Computed values

We ran r2SCAN+rVV10 on Ru(EtCp)2 adsorbed on bare θ-TaN(0001), ending in Ta (molecular adsorption, coverage 1.12 nm⁻²) (remark: the program warned about an electronic state; partly dissociated, with a bond stretched by over 18%; the surface is metastable, as it has a lower form; at best metastable, as a reacted form is lower in r2SCAN+rVV10) and found that its shortest bond length between an Ru atom of the adsorbate and an Ta atom of the surface is 2.66 Å, its shortest bond length between an C atom of the adsorbate and an Ta atom of the surface is 2.17 Å, its shortest bond length between an H atom of the adsorbate and an Ta atom of the surface is 2.01 Å, its largest change in ruthenium-carbon bond length on adsorption is 1.021 Å, its largest Δr(C–C) upon adsorption is 0.159 Å and its largest change in carbon-hydrogen bond length on adsorption is 0.106 Å.